First-principles data

InGaTe3 [R32]
functional: MACE-MPA-0 (machine-learned potential)
elastic constant C11: 51.62 GPa
elastic constant C12: 57.17 GPa
elastic constant C13: 25.81 GPa
elastic constant C33: 48.72 GPa
elastic constant C44: -9.38 GPa

SbAl2P3 [P3m1]
functional: MACE-MPA-0 (machine-learned potential)
remark: doubtful: the cell is unstable against strain in DFT
elastic constant C11: 101.3 GPa
elastic constant C12: 55.64 GPa
elastic constant C13: 27.52 GPa
elastic constant C33: 39.61 GPa
elastic constant C44: -34.74 GPa